Calculated properties

## MnFeZn4 (P4/mmm)
HSE06 results
volume: 14.5 Å³ per atom

## SnPbBe2SeTe3 (Pm)
r2SCAN results
volume: 28.3 Å³ per atom

## BeZnS2 (Pmc21)
HSE06 results
calculated band gap: 4.37 eV

## VRuRhZn (F-43m)
optB88-vdW results
density of states within about 0.2 eV of the Fermi level: 0.266 states/eV per atom
mean Fermi velocity: 2.886 10⁵ m/s